Computed values

We ran harmonic transition-state theory on rev-vdW-DF2 on breakdown of Al(CH₃)₃Cl already adsorbed on rhodium (111) into Al(CH₃)₂Cl* and CH₃* (remark: this method missed its lab check on barriers; an earlier saddle may be higher) and found that its log10 of the reverse rate constant in s⁻¹ at 300 °C, per site at unit coverages is 1.8.
We ran rev-vdW-DF2 on r2SCAN+rVV10 geometries on lone indium atom on a free-standing one-layer 1T-TiS₂ membrane with two S vacancies, one in each face and as near each other as possible (remark: the same calculation in r2SCAN+rVV10 missed its lab check; includes a lasting relaxation of the sheet; the empty opening is metastable) and found that its saddle-point energy for passing through, measured from the free-atom limit is -1.15 eV and its relative energy of the pass-through transition state (zero: adatom on pristine sheet) is 1.75 eV.
We ran LAK on r2SCAN geometries on an O atom (bonded to 2 In and 1 Zn at 1.95 to 2.06 Å) in a-InGaZnO₄ (low density, 4.75 g/cc) (defect-free, melt-quenched sample 3) (remark: such values missed their lab check; a learned potential made the glass) and found that its C_Q(¹⁷O) is 4.93 MHz.
When the reaction O-H* + BuCCH → O-(BuCCH·H)* (BuCCH = 1-hexyne) on methylated amorphous SiO₂ as a model for SiOCH, with 2.8 Si–CH₃ nm⁻² and 1.4 OH nm⁻² (1.45 nm² supercell, gas pressure 10 Pa) is calculated with transition-state theory on rev-vdW-DF2//r2SCAN+rVV10 (remark: this method missed its lab check on sticking probabilities; one patch of a glass that a learned potential made; the slab may have a lower form), the Arrhenius activation energy for reaction from the adsorbed state (250 °C) is 1.78 eV, the log10(k/s⁻¹) from the adsorbed state at 250 °C is -5.2, the log kb (base 10, backward reaction, s⁻¹) at 250 °C is -12.5 and the log10 of the reaction probability per impingement at T = 250 °C is -16.4.
We ran r2SCAN+rVV10 on clean c-TaN(100) substrate, distorted, after AsH₃ adsorption (associative (non-dissociative) adsorption at 0.65 nm⁻²) (remark: the thin slab distorts; the surface is metastable, as it has a lower form; at best metastable, as a reacted form is lower in r2SCAN+rVV10) and found that its sum of the net atomic Bader charges over the adsorbate is 0.04 e and its work function change upon adsorption is -0.33 eV.
We ran detailed balance with unit sticking on r2SCAN+rVV10//rev-vdW-DF2 on N2H4 adsorbed on Ir(211) (remark: the same calculation in rev-vdW-DF2 missed its lab check on binding energies) and found that its log10(k_des/s⁻¹) at 200 °C is -6.9, its log10(k_des/s⁻¹) at 300 °C is -2.8 and its log10(k_des/s⁻¹) at 400 °C is 0.1.
When a substitutional tantalum impurity (Ta_Si) in diamond cubic Si [#227] (charge state +1, off-center Ta, free-carrier scattering neglected, defect concentration 1×10²⁰ cm⁻³) is calculated with HSE06 (partly with r2SCAN force constants) + T-matrix and Boltzmann transport (remark: the same calculation in r2SCAN missed its lab check on dopants that give free carriers; from a small supercell, whose images affect the defect strongly), the lattice thermal conductivity at 300 K with defect scattering from the mass difference only is 63.7 W m-1 K-1 and the lattice thermal conductivity at 300 K with defect scattering from force-constant changes only is 82.4 W m-1 K-1.
When the first transition state in the aqueous cleavage of the Si-N bond of Si(NH2)3-NHSiH3 (a cluster model of silicon nitride) by water (3 further explicit waters, in pure water, associative path; at this point: Si-O forms) is calculated with ωB97M-V/SMD//B3LYP-D4, the Wiberg bond index (WBI) for the Si-N bond to the departing group is 0.77, the intrinsic atomic orbital partial charge on the central silicon atom is 1.74 e, the IAO partial charge of the leaving nitrogen atom is -1.19 e and the Wiberg index for the partially formed Si-O bond is 0.13.
We ran PBEsol ΔSCF on r2SCAN+rVV10 geometries on an O atom (bonded to S, and to Hf of the surface; one of 2 alike) of intact adsorbed MeSO3H on (1̄11)-oriented monoclinic HfO₂ after surface hydroxylation (2.3 × 10¹⁴ terminal and 2.3 × 10¹⁴ bridging OH groups/cm²) (at a coverage of 0.76/nm²) (remark: not checked against measurements; at best metastable, as a reacted form is lower) and found that its O 1s XPS chemical shift from O bound to S in gas-phase methanesulfonic acid (MSA) is -0.08 eV.
We ran DD-PBE0 on HSE06 geometries on oxygen-site carbon (C_O) in beta-Ga₂O₃ (charge +3, spin 1/2, on the O site with 3 Ga at a mean 1.91 Å, about C1 symmetry, nucleus: Ga with 4 O at 1.79 to 1.95 Å, 2.59 Å from the atom with the most spin) (remark: this charge is never the stable one) and found that its ⁶⁹Ga quadrupolar coupling constant CQ is 40.3 MHz and its Voronoi spin population of the atom is 0.017 electrons.
We ran r2SCAN meta-GGA on Fe on Al's site at the inversion domain boundary of the type IDB* on (10-10) in AlN [P63mc] (charge 0) and found that its μ(Fe) at the nearest site to the fault plane is 3.88 Bohr magnetons and its magnetic moment of Fe far from the fault is 3.89 Bohr magnetons.
When an F atom (in F4W; bonded to W; one of 2 alike) of the adsorbed product of the step WF5* → WF4* + F* (earlier: WF6 dissociates at its bond to F) on Ru(0001) (clean surface) (at a coverage of 0.99/nm²) is calculated with PBEsol ΔSCF on r2SCAN+rVV10 geometries (remark: its lab check passed, but had no case like this; the product may have lower forms), the F 1s XPS peak position on a Fermi-referenced binding-energy scale calibrated with one measured line is 684.69 eV.
We ran r2SCAN+rVV10 on the CH₃/NiAl(110) adsorption system with a bare substrate (associative (non-dissociative) adsorption at 1.08 nm⁻²) and found that its shortest bond from adsorbate C to surface Ni is 2.24 Å, its shortest bond from adsorbate C to surface Al is 2.16 Å and its largest change in C–H bond distance upon adsorption is 0.029 Å.
We ran HSE06 on r2SCAN geometries on an O atom (of a hydroxyl; neighbours In at 2.16 Å (which has 6 O), Zn at 2.16 Å (5 O), Zn at 2.18 Å (5 O); H at 0.966 Å; 0.97 Å from the defect) at interstitial H (charge +1; as a hydroxyl; nearest metals Zn at 2.6 Å, Zn at 2.6 Å, In at 2.6 Å, Zn at 2.8 Å and Zn at 2.8 Å) in amorphous indium gallium zinc oxide with an atomic ratio of In:Ga:Zn = 5:1:6 (remark: such values missed their lab check; a learned potential made the glass; includes a lasting rearrangement of the glass) and found that its C_Q(¹⁷O) is -7.05 MHz and its EFG tensor asymmetry is 0.63.
We ran harmonic transition-state theory on r2SCAN+rVV10//rev-vdW-DF2 on TaBr* + H* → Ta* + HBr* on an Al-terminated Al₃Ta(110) slab (remark: the same calculation in rev-vdW-DF2 missed its lab check on barriers) and found that its log10 of the reverse rate constant in s⁻¹ at 300 °C, per site at unit coverages is 12.4.
We ran DFT-LDA on GaN, layered hexagonal, buckling suppressed by constraint, cation-site dopants Mg (8.33%) and Si (8.33%) (unstressed, disorder represented by a single Ga₄₀Mg₄Si₄N₄₈ quasirandom cell) (remark: not checked against measurements) and found that its a is 3.287 Å and its c lattice parameter is 4.559 Å.
We ran DFT-LDA on the tetragonal (P42/nmc) phase of HfO₂ doped with Sc on 6.25% of cation sites, with 1.56% of the O sites vacant for charge compensation (on a (111) polar-phase template at 0% epitaxial strain, in its own energetically favored orientation, one Hf₃₀Sc₂O₆₃ quasirandom configuration) (remark: the same calculation in r2SCAN+rVV10 missed its lab check; the tetragonal cell is distorted, and is tetragonal only on average) and found that its mean static k value at fixed strain is 27.5, its clamped out-of-plane static dielectric constant, with the fourfold axis tilted about 55° from the normal is 25.7, its minimum principal static dielectric constant (clamped, constant strain) is 21.4, its second-largest principal static permittivity at constant strain is 26.5 and its ε_max^S (static, largest principal value) is 34.7.
When MoOCl₃/MoSi₂(110) (tetragonal phase, Mo/Si-terminated) is calculated with rev-vdW-DF2 (remark: this method missed its lab check), the energy of adsorption (negative = exothermic) is -4.63 eV and the formation energy relative to Mo(s), HCl(g), H₂O(g) and H₂(g) is -5.05 eV.
We ran GGA-PBEsol on a 3-atom Cu cluster on bare WC(0001), ending in W (unreacted with the surface) (remark: the same calculation in r2SCAN+rVV10 missed its lab check; the heaped form may be barely stable, or a saddle) and found that its energy of the heaped or upright form less the flat-lying form is 1.70 eV.
When tricarbonyl(trimethylenemethane)ruthenium adsorbed on a full inhibitor layer of 1-octanethiol (bound by OctSH → C8H17S* + ½ H2; 6.1 per nm²), less one molecule per cell, on bare Cu(111) slab (1.48 nm² supercell, gas pressure 10 Pa) is calculated with transition-state theory on rev-vdW-DF2//r2SCAN+rVV10 (remark: not checked against measurements; with estimated vibrations), the common logarithm of the fraction of sites occupied by the intact molecule at equilibrium at 250 °C, disregarding reactions is -9.7.
We ran HSE06 hybrid DFT on a substitutional copper impurity (Cu_C) in cubic diamond (C) (charge +1, spin 1, about C3v symmetry, nucleus: Cu with 7 C at 1.79 to 2.48 Å, part of the defect and with the most spin) (remark: not checked against measurements) and found that its copper-63 quadrupolar coupling constant is -93.3 MHz and its asymmetry parameter of the electric-field-gradient (EFG) tensor is 0.00.
We ran r2SCAN meta-GGA on the Σ51 (117)[1-10] symmetric tilt grain boundary in rock-salt HfN (remark: not checked against measurements; the cut leaves faces that lie above the crystal's plain ones; may depend on the cell's size) and found that its separation energy is 2.63 J m-2.
When gaseous SnF3 is calculated with ωB97M-V//PBE0-D3(BJ), the ground-state spin multiplicity is 2.
We ran r2SCAN meta-GGA on an In atom (bonded to 6 O; 3.88 Å from the defect) at interstitial H (charge -1; as a hydroxyl; nearest metals In at 2.6 Å, In at 2.8 Å, In at 2.8 Å, In at 2.9 Å and Ga at 3.0 Å) in amorphous ternary oxide containing indium and gallium in a mole ratio of 3 to 1 (remark: not checked against measurements; a learned potential made the glass; the structure isn't a minimum in HSE06; it may ionize in a larger cell; metals trap two of the electrons, and in HSE06 such forms are almost never as stable as charge +1; includes a lasting rearrangement of the glass; without the cell's charged background, about 0.2 eV higher per unit of positive charge; with the core hole its sign may differ) and found that its In 1s BE shift (initial state only) vs. mean In BE of the defect-free film is 0.16 eV and its ΔEB(In 1s, initial state) with respect to the same site in the defect-free cell is 0.08 eV.
We ran RPBE on rescaled rev-vdW-DF2 geometries on a single Ga-for-Ni substitution (site depth 4.4 Å) in Ni-terminated δ-Ni₂Si(100) (unit cell with b < a < c) (remark: the same calculation in rev-vdW-DF2 missed its lab check on pure metals; the clean slab may be magnetic) and found that its energy to replace one nickel atom with gallium, referred to gaseous GaH₃ less 3/2 H₂ and to ferromagnetic solid nickel is 0.24 eV.
We ran harmonic transition-state theory on r2SCAN+rVV10//rev-vdW-DF2 on SiCl₃OH* → SiCl₃* + OH* on Si-terminated Mo₅Si₃(110) (remark: the same calculation in rev-vdW-DF2 missed its lab check on barriers; the saddle is mainly another motion than the bond's breaking) and found that its log10 k_fwd (s⁻¹) at 200 °C is 4.2, its log10 k_fwd (s⁻¹) at 300 °C is 5.6, its log10 k_fwd (s⁻¹) at 400 °C is 6.5, its log10 of the reverse rate constant in s⁻¹ at 300 °C, per site at unit coverages is 0.4 and its log10 of the reactive sticking probability at 300 °C is -7.2.
When a substrate-free ultrathin film of anatase-type TiO₂ (parent space group I41/amd, (101) orientation, 6 cation layers) (bare 2×1 slab) is calculated with r2SCAN on r2SCAN+rVV10 geometries (remark: not checked against measurements), the specific surface energy (mean of both faces) is 0.7 J m-2 and the magnitude of the vacuum potential step across the slab is 0.01 eV.
We ran r2SCAN + SOC on Au₂Ga [#36] (r²SCAN geometry, a < c < b setting) and found that its ρ₀λ product along a (constant mean free path approximation) is 23.1 ×10⁻¹⁶ Ω m², its ρλ along the b axis at constant λ is 25.9 ×10⁻¹⁶ Ω m², its ρ₀λ product along c (constant mean free path approximation) is 29.6 ×10⁻¹⁶ Ω m² and its resistivity scaling figure of merit ρλ (constant-λ approximation, from orientation-averaged σ) is 25.9 ×10⁻¹⁶ Ω m².
We ran binary-encounter-Bethe (BEB) theory on Hartree-Fock orbitals with an ωB97M-V threshold on gaseous IrCp(CO)(N2) (name: carbonyl(cyclopentadienyl)(dinitrogen)iridium) (remark: not checked against measurements; Hartree-Fock's electronic state may differ from DFT's) and found that its total electron-impact ionization cross section Q_ion(50 eV) is 19.8 Å², its total electron-impact ionization cross section Q_ion(70 eV) is 21.3 Å², its total electron-impact ionization cross section Q_ion(100 eV) is 21.1 Å², its total electron-impact ionization cross section Q_ion(200 eV) is 17.2 Å², its total electron-impact ionization cross section Q_ion(500 eV) is 10.4 Å² and its total electron-impact ionization cross section Q_ion(1000 eV) is 6.35 Å².
When As on Mg's site in MgAl2O4 spinel [Fd-3m] is calculated with G₀W₀@r2SCAN + r2SCAN relaxation energies (remark: an unsure finite-size correction; the host's gap may be too narrow; not converged with the cell's size; not checked against measurements), the (3+/+) transition level above the valence band is 3.61 eV.
When the gas-phase ion-pair formation e⁻ + CFI2 → CFI⁺ + I⁻ + e⁻ is calculated with B2GP-PLYP-D3(BJ)//ωB97X-D3(BJ) (remark: not checked against measurements), the thermochemical threshold at 0 K is 7.79 eV.
We ran r2SCAN-D4/SMD//B3LYP-D4 on B–O bond cleavage in the borosilicate glass cluster model [B(OH)F₂-OSiH₃]⁻ by HF₂⁻ in aqueous solution (3 extra explicit H2O, [etchant] = 1 M, dissociative mechanism) (remark: this method missed its lab check; the change with temperature is unreliable; continuum solvation is poor at so high a charge; rough, as its top isn't a saddle) and found that its log10(k_Eyring/s⁻¹) per bond at 80 °C with 1 mol/L etchant is 0.2.